Calculations on LiTiCoSi (space group F-43m) with DFT-r2SCAN yield a density ρ of 5.08 g/cc, a signed distance to the hull of all other phases (positive above) of -16 meV atom⁻¹ and a cohesive energy of 4.50 eV per atom.
With DFT-r2SCAN, we obtain for the (110) face of W<sub>2</sub>Mo<sub>3</sub>Si<sub>3</sub> (space group Ibam) a vacuum work function of 4.82 eV.
With DFT-r2SCAN, we obtain for NaSbTe<sub>2</sub> (space group R-3m) a density ρ of 5.24 g/cc, a signed distance to the hull of all other phases (positive above) of -27 meV atom⁻¹ and a cohesive energy of 2.58 eV per atom. In the lab, NaSbTe2 (cubic, Fm-3m) shows a density of 5.24 g/cm³ (calculated from lattice parameters; quenched, metastable).
With DFT-HSE06, we obtain for Sn<sub>3</sub>WO<sub>6</sub> (space group C2/c) a V/N of 16.9 Å^3/atom.